Simulation summary

In4PNSb2 [Amm2] by r2SCAN (remark: without LO-TO splitting) -> highest optical phonon frequency at Γ 417 cm⁻¹
Pt2PdSi [Fmmm] by vdW-DF3-opt1 (remark: doubtful: it includes the strain energy of another functional's geometry) -> E_f -0.5 eV atom⁻¹